DFT results

* 4H-SiC (P63mc, No. 186), Gd substitutional on C (GdC), Wyckoff 2a site, 4-fold coordinated by Si, mean neighbour distance 1.89 Å: G0W0 from r2SCAN + r2SCAN relaxation energies (remark: an unsure finite-size correction; the host's gap may be too narrow; not converged with the cell's size; not checked against measurements; 4f levels left out) trap level Et − Ev (3+/4+) 0.63 eV, trap level Et − Ev (2+/3+) 1.31 eV
* α-Si3N4, Ti substitutional on Si (TiSi), Wyckoff 6c, CN = 4 (N), d_avg = 1.74 Å: DD-RSH-CAM (remark: less sure for a partly filled d or f shell; the carriers may be the host's own; a charge may not be stable; this method missed its lab check) trap level Et − Ev (2−/−) 6.28 eV, trap depth Ec − Et (2−/−) 0.97 eV
* freestanding 2H-phase WSe2 monolayer with one Se atom replaced by N under 2% in-plane biaxial compression: dielectric-dependent range-separated hybrid r2SCAN (remark: such values missed their lab check) trap level Et − Ev (0/+) -0.02 eV, trap depth Ec − Et (0/+) 2.69 eV, CTL (+1/0) w.r.t. vacuum -5.72 eV, trap level Et − Ev (−/0) 1.04 eV, trap depth Ec − Et (−/0) 1.63 eV, CTL (0/-1) w.r.t. vacuum -4.66 eV
* O_i in a-In-Ga-Zn-O (In:Ga:Zn = 3:1:1), at a site where it rests at charge 0 as a peroxide ion, with O bonded to Zn at 2.01 Å, Zn at 2.01 Å, Zn at 2.09 Å, and O bonded to Zn at 1.95 Å, In at 2.42 Å, Zn at 2.46 Å: HSE (remark: a learned potential made the glass; not checked against measurements, and a related check on crystals missed; one site in one model) trap level Et − Ev (2−/0) 1.62 eV
* monoclinic HfO2 (P21/c, No. 14), As substitutional on O (AsO), 3-coordinate O site, mean O–Hf bond length 2.08 Å, spin-only moments 0 μB (charge +1) and 1 μB (charge 0): HSE (remark: it has rearranged away from the named sites; one charge is never the lowest (negative U)) trap level Et − Ev (0/+) 3.63 eV, trap depth Ec − Et (0/+) 2.09 eV
* quartz (SiO2) (P3221, No. 154), Ir substitutional on Si (IrSi), M_tot = 2 μ_B at q = +1, M_tot = 3 μ_B at q = 0, metastable state at q = +1: HISS (remark: this method missed its lab check) trap level Et − Ev (0/+) 2.10 eV, trap depth Ec − Et (0/+) 6.87 eV
* GaAl7N8 (Cm, No. 8), interstitial Co (Co_{i}), ordered alloy: HSE (remark: a lower state may be missing; less sure for a partly filled d or f shell; the host's gap may be too narrow; this method missed its lab check) trap level Et − Ev (+/2+) 1.29 eV, trap depth Ec − Et (+/2+) 3.94 eV, trap level Et − Ev (0/+) 4.13 eV, trap depth Ec − Et (0/+) 1.10 eV, trap level Et − Ev (−/0) 4.56 eV, trap depth Ec − Et (−/0) 0.67 eV
* alpha-AlF3 (R-3c, No. 167), interstitial N (N_{i}): HSE (remark: a lower state may be missing; the host's gap may be too narrow; this method missed its lab check) trap level Et − Ev (0/+) 2.83 eV, trap depth Ec − Et (0/+) 7.71 eV, trap level Et − Ev (−/0) 7.01 eV, trap depth Ec − Et (−/0) 3.52 eV
* 2H-WS2 (P63/mmc, No. 194), H substitutional on S (HS): HSE (remark: this method missed its lab check) trap level Et − Ev (0/+) 0.24 eV, trap depth Ec − Et (0/+) 1.35 eV, trap level Et − Ev (−/0) 0.96 eV, trap depth Ec − Et (−/0) 0.63 eV
* alpha-Al2O3, Ir substitutional on Al (IrAl), spin magnetic moments of 0 and 1 μB in charge states 0 and -1, respectively: DD-r2SCAN trap level Et − Ev (−/0) 7.30 eV, trap depth Ec − Et (−/0) 2.85 eV
* Ge substitutional at the S site of freestanding single-layer 1T-HfS2: rev-vdW-DF2 (remark: depends on the cell's size; such values missed their lab check) trap level Et − Ev (0/+) 1.28 eV, trap depth Ec − Et (0/+) -0.05 eV, CTL (+1/0) w.r.t. vacuum -5.24 eV
* zinc-blende InAs (F-43m, No. 216), Nb substitutional on In (NbIn): r2SCAN+rVV10 with HSE06 band edges (remark: spin-orbit coupling matters here, and is left out; less sure for a partly filled d or f shell; this method missed its lab check) trap level Et − Ev (0/+) 0.40 eV, trap depth Ec − Et (0/+) 0.02 eV
* substitutional nitrogen impurity (N_O) in an amorphous oxide of In and Ga in the atomic ratio 1:2, O site, original bond lengths 1.82 Å (Ga), 2.10 Å (In), 2.21 Å (In): r²SCAN (remark: a learned potential made the glass; not checked against measurements, and a related check on crystals missed; one site in one model) trap level Et − Ev (−/+) 0.71 eV
* c-Si, interstitial O complexed with interstitial N (O_{i}–N_{i}), ground-state configuration in each charge state: r²SCAN trap level Et − Ev (−/+) 0.75 eV, pressure coefficient of the (+1/-1) charge transition level with respect to the valence band edge -5 meV/GPa, d(EC − ET)/dp, +1/-1 level -13 meV/GPa
* oxygen interstitial in melt-quenched amorphous InGaZnO4 (270 K/ps), at a site where it rests at charge 0 as a peroxide ion, with O bonded to Ga at 1.98 Å, Ga at 2.12 Å, and O bonded to In at 2.09 Å, In at 2.22 Å: HSE06 (relaxed in HSE06) (remark: a learned potential made the glass; not checked against measurements, and a related check on crystals missed; one site in one model) trap level Et − Ev (2−/0) 1.12 eV
* zinc-blende GeSi, Cu substitutional on Si (CuSi): HSE (remark: less sure for a partly filled d or f shell; a lower state may be missing; a charge may not be stable; this method missed its lab check) trap level Et − Ev (0/+) 0.02 eV, trap depth Ec − Et (0/+) 1.07 eV
* bixbyite In2O3 (Ia-3), Ir on In's site, in its lowest form at each charge: HSE (remark: not checked against measurements) trap level Et − Ev (+/2+) 1.14 eV, pressure coefficient of the (+2/+1) charge transition level with respect to the valence band edge -15 meV/GPa, d(EC − ET)/dp, +2/+1 level 52 meV/GPa
* Zn at the Sn site of monolayer SnS in its puckered, phosphorene-type phase (free-standing): r2SCAN+rVV10 (remark: an unsure charge correction; such values missed their lab check) trap level Et − Ev (0/2+) -0.20 eV, trap depth Ec − Et (0/2+) 2.07 eV, CTL (+2/0) w.r.t. vacuum -5.15 eV
* polar orthorhombic ZrO2, interstitial Ag (Ag_{i}): G0W0 from r2SCAN + r2SCAN relaxation energies (remark: a lower state may be missing; less sure for a partly filled d or f shell; the carriers may be the host's own; the host's gap may be too narrow; not converged with the cell's size; not checked against measurements) trap level Et − Ev (2+/3+) 0.74 eV, trap level Et − Ev (+/2+) 1.20 eV, trap level Et − Ev (−/+) 4.34 eV
* C (Fd-3m), interstitial Si: DD-RSH-CAM (remark: a lower state may be missing; not converged with the cell's size; this method missed its lab check) trap level Et − Ev (0/+) 1.43 eV, trap depth Ec − Et (0/+) 4.12 eV, trap level Et − Ev (−/0) 3.11 eV, trap depth Ec − Et (−/0) 2.44 eV
* zinc-blende AlP, B substitutional on P (BP): G0W0 from r2SCAN + r2SCAN relaxation energies (remark: not converged with the cell's size; not checked against measurements) trap level Et − Ev (2−/−) 1.55 eV
* S adsorbed on free-standing single-layer GaS: r2SCAN+rVV10 (remark: such values missed their lab check) trap level Et − Ev (+/2+) -0.72 eV, trap depth Ec − Et (+/2+) 3.53 eV, CTL (+2/+1) w.r.t. vacuum -7.22 eV
* anatase TiO2, interstitial Co (Co_{i}): HSE (remark: a lower state may be missing; less sure for a partly filled d or f shell; the host's gap is unsure; this method missed its lab check) trap level Et − Ev (3+/4+) 0.90 eV, trap depth Ec − Et (3+/4+) 2.78 eV, trap level Et − Ev (2+/3+) 2.03 eV, trap depth Ec − Et (2+/3+) 1.65 eV
* Zn on Sn's site in free-standing monolayer 1T-SnS2: dielectric-dependent range-separated hybrid r2SCAN (remark: such values missed their lab check) trap level Et − Ev (2−/0) 2.40 eV, trap depth Ec − Et (2−/0) 1.19 eV, CTL (0/-2) w.r.t. vacuum -5.63 eV